DFT results

Formula  Space group  System  Method  Remark  Result
anatase (titanium(IV) oxide)  -  Zn atom occupying a Ti lattice site (ZnTi), spin state with total moment 1 μB for defect charge +1 and 0 μB for defect charge 0  DD-r2SCAN  the same atoms are lower as another defect; the host also self-traps holes; such values missed their lab check  vertical absorption energy for exciting a valence band electron to the defect at charge +1 2.63 eV
zirconium(IV) silicate (ZrSiO$_{4}$)  I4$_{1}$/amd  P atom occupying a Si lattice site (PSi), spin state with total moment 0 μB for defect charge +1 and 1 μB for defect charge 0  DFT-HSE06  one charge is never the lowest (negative U); such energies were too low in their lab check  vertical optical transition energy for electron ionization at q = 0 1.35 eV; vertical emission energy for radiative hole capture at charge state 0 5.11 eV
α-Al2O3  R-3c  F on O's site next to interstitial H, net spin 1 μB at charge -1 and 0 μB at charge -2, in a metastable form at charge -1  DFT-r2SCAN  one charge is never the lowest (negative U); it has rearranged away from the named sites; such energies were too low in their lab check  vertical optical transition energy for electron ionization at q = -2 2.84 eV; vertical emission energy for radiative hole capture at charge state -2 4.31 eV
zinc-blende gallium monoarsenide  -  complex of a Be atom occupying a Ga lattice site and a missing As atom (BeGa–VAs), spin state with total moment 1 μB for defect charge -1 and 0 μB for defect charge -2  HISS  one charge is never the lowest (negative U); the pair isn't bound at some charges; such values missed their lab check  vertical optical transition energy for electron ionization at q = -2 0.95 eV; vertical emission energy for radiative hole capture at charge state -2 0.77 eV
β-Ga2O3  C2/m  Li on Ga's site next to a vacancy of O, on the Ga site with 4 O neighbours at a mean 1.84 Å and the O site with 3 Ga neighbours at a mean 1.91 Å, net spin 1 μB at charge +1 and 0 μB at charge 0  DFT-r2SCAN  the host also self-traps holes; such energies were too low in their lab check  vertical absorption energy for exciting a valence band electron to the defect at charge +1 1.38 eV
diamond-cubic germanium  -  complex of a substitutional N dopant and the O interstitial ($\mathrm{N_{Ge}}$–$\mathrm{O_{i}}$), spin state with total moment 1 μB for defect charge 0 and 0 μB for defect charge -1  DFT-r2SCAN  such energies were too low in their lab check  vertical absorption energy for exciting a valence band electron to the defect at charge 0 0.42 eV
m-zirconium oxide  -  Fe atom occupying a Zr lattice site (FeZr), spin state with total moment 5 μB for defect charge +1 and 4 μB for defect charge 0  DFT-r2SCAN  the spin is unsure; the host also self-traps holes; such energies were too low in their lab check  vertical absorption energy for exciting a valence band electron to the defect at charge +1 1.06 eV
A-lanthanum(III) oxide  -  Cr atom occupying a La lattice site (CrLa), spin state with total moment 0 μB for defect charge +3 and 1 μB for defect charge +2  DFT-r2SCAN  the host also self-traps holes; such energies were too low in their lab check  vertical absorption energy for exciting a valence band electron to the defect at charge +3 1.76 eV